Calculated properties

Within GGA-PBEsol, Ni2Cu2Al in I4/mmm is found to have an enthalpy of formation of -0.27 eV atom⁻¹.
tetragonal MoPt4 in No. 87 (+1% isotropic strain within the (001) plane) was studied in GGA-PBEsol, where its cell volume per atom equals 15.1 Å^3/atom.
Within r²SCAN, cotunnite HfO2 in Pnma (-2.4% biaxial strain in the (001) plane) is found to have a maximum distance from Hf to its first-shell neighbors of 2.525 Å and an out-of-plane strain normal to (001) of 2.011 %.
Within optB86b-vdW, cubic AlLu in No. 221 (-1.6% [001] uniaxial strain) is found to have a cell volume per atom of 21.1 Å^3/atom.
tetragonal AuMoV2 in No. 123 was studied in AM05, where its cell volume per atom equals 14.5 Å^3/atom.
orthorhombic CaS3 in No. 41 was studied in BEEF-vdW, where its enthalpy of formation equals -1.08 eV atom⁻¹.
Within GGA-PBEsol, tetragonal C3VZr2 in No. 123 is found to have an enthalpy of formation of -0.63 eV atom⁻¹.
rhombohedral CdHgSTe in No. 160 (in the HgZnSTe lattice) was studied in GGA-PBEsol, where its DOS within ~0.2 eV of EF equals 0.054 states/eV per atom.
tetragonal Ba3In2O6 in No. 139 (+2% isotropic strain within the (110) plane) was studied in MACE-MPA-0 (machine-learned potential), where its E_strain equals 7.408 meV/atom and its average in-plane stress (σxx + σyy)/2 (tensile > 0) equals 3.173 GPa.
Within r2SCAN+D3(BJ), rhombohedral Mg2SeTe3Zn2 in No. 160 is found to have a ⟨ε∞⟩ of 6.069, a direction-averaged n(0) of 2.463 and a ne − no of -0.082.
monoclinic O3Ru2 in No. 15 was studied in SCAN, where its DOS within ~0.2 eV of EF equals 0.624 states/eV per atom.
Within MACE-MPA-0 (machine-learned potential), monoclinic Al5CuPt2 in No. 6 (remark: doubtful: it relaxed to a cell whose proportions differ from the given one's by over 8%) is found to have an enthalpy of formation of -0.52 eV atom⁻¹.
Within optB88-vdW, orthorhombic BaInPtSn2 in No. 44 is found to have a DOS within ~0.2 eV of EF of 0.432 states/eV per atom.
monoclinic S2Te in No. 5 (under +4.5% shear between [001] and [010]) was studied in HSE06+D3, where its computed lowest direct band-gap energy E_dir equals 2.736 eV, its E_strain equals 2.780 meV/atom and its shear component of the stress tensor equals 0.663 GPa.
orthorhombic AgK2Sb in No. 63 (-2.25% [100] uniaxial strain) was studied in GGA-PBEsol, where its computed lowest direct band-gap energy E_dir equals 1.284 eV.
rhombohedral MgSe in No. 160 (+3% strain along the [1-100] axis, no transverse cell relaxation) was studied in PBEsol+D3(BJ), where its E_strain equals 5.134 meV/atom and its uniaxial tensile stress (negative in compression) equals 2.082 GPa.